First-principles data

Within HISS, interstitial H in amorphous Ga-Zn oxide (Ga:Zn = 1:2) (156-atom sample no. 7, Fermi level at the conduction band minimum, against ½H2) (remark: a learned potential made the glass; not checked against measurements; includes a lasting rearrangement of the glass) is found to have a formation energy at the most stable site (charge -1, as a hydroxyl beside two trapped electrons) of -0.14 eV.
Within HSE06, interstitial Re in diamond cubic Si (Fd-3m) (charge -1, spin 1, about Td symmetry, nucleus: Si with 4 Si at 2.31 to 2.39 Å and 1 Re at 2.46 Å, 2.46 Å from the atom with the most spin, mean of 4 alike) (remark: sensitive to the k-mesh; the isotropic part lacks core polarization) is found to have a principal ²⁹Si hyperfine value (smallest in size) of 0.96 MHz, a principal ²⁹Si hyperfine value (middle in size) of -13.0 MHz and a principal ²⁹Si hyperfine value (largest in size) of -13.0 MHz.
Within ωB97M-V//ωB97X-D3(BJ), gaseous Cr(O)Me2 (name: dimethyloxochromium) (remark: not checked against measurements) is found to have an adiabatic ionization energy of 8.64 eV.
Within rev-vdW-DF2, Ir(111) with subsurface interstitial N (least strongly bound atom of the N adlayer (10.3 nm⁻², 6 per cell), lowest-energy site at a depth of up to 2.15 Å, other adatoms remaining on the surface) is found to have a vibrational frequency of N in the fixed host (lowest of three modes) of 635 cm⁻¹, a vibrational frequency of N in the fixed host (middle of three modes) of 646 cm⁻¹ and a vibrational frequency of N in the fixed host (highest of three modes) of 714 cm⁻¹.